Simulation summary

Q: What does r2SCAN give for the Ge3SSeTe (010) surface (space group No. 8) (10.0 Å slab)?
A: The ionisation energy is 5.1 eV.

When ZnTe (F-43m) is measured, the electron affinity is 3.5 eV (300 K).
Task: estimate the HSE06 result for the zinc-blende ZnTe(110) surface (6.5 Å thin film).
Answer: EA 3.3 eV

Q: What does LDA give for the (110) surface of CoAl7 (space group P2/m) (9.6 Å film) (remark: doubtful)?
A: The electronic DOS in a window of about ±0.2 eV centered on the Fermi energy is 0.447 states/eV per atom.

Q: What does MACE-MPA-0 (machine-learned potential) give for LuSi2TaO8 (space group I-4m2)?
A: The V/N is 11 Å3/atom.

Q: What does PBEsol give for orthorhombic NaRbS$_3$ (space group No. 36)?
A: The mass per unit volume is 2.522 g cm⁻³, the mean nearest-neighbour (NN) spacing is 2.484 angstrom, the lattice constant a is 7.188 angstrom, the cell parameter along the b axis is 8.937 angstrom, the c lattice constant is 8.389 angstrom and the mean Na–neighbor distance (9 nearest neighbors) is 3.276 angstrom.

Measurements on undoped Y2O3 (Ia-3) find a band gap of 5.5 eV.
Q: What does PBE give for Mg substituting for Y (site 2 of 2) in cubic Y2O3 (space group Ia-3) (1 in 16)?
A: The theoretical maximum bandgap in the neighbourhood of the Fermi energy is 4.025 eV and the theoretical electronic gap between occupied and empty levels is 0.000 eV.

Q: What does r2SCAN give for trigonal PbSiC$_2$ (space group No. 156)?
A: The elastic tensor component C$_{44}$ is 77.50 GPa.

Q: What does MACE-MPA-0 (machine-learned potential) give for ZrTa2C3 (space group P-3m1)?
A: The V/N is 12 Å3/atom.

Q: What does r2SCAN+D3(BJ) give for antimony at the selenium position (site 1 of 3) in trigonal GaIn$_3$TeSe$_3$ (space group No. 156) (1-in-12 replacement)?
A: The lattice constant a is 4.065 angstrom, the c lattice constant is 16.91 angstrom, the average distance from the impurity site to the 3 nearest atoms is 2.633 angstrom and the ΔV$_{atom}$/V$_{atom}$ is 0.887 %.

Q: What does PBE+D4 give for a neutral Cd vacancy (site 5 of 5) in Cd5S3Se2 (space group R3m) (30-atom cell, from the pure elements) (remark: doubtful: it includes the strain energy of another functional's geometry)?
A: The formation enthalpy is 4.0 eV.

Q: What does r2SCAN give for Nb2W2Mo (space group Cm)?
A: The electronic DOS in a window of about ±0.4 eV centered on the Fermi energy is 0.533 states/eV per atom.

Q: What does HSE06@PBE give for the (11-20) surface of InAlPAs (space group R3m) (8.2 Å film)?
A: The EA is 3.7 eV.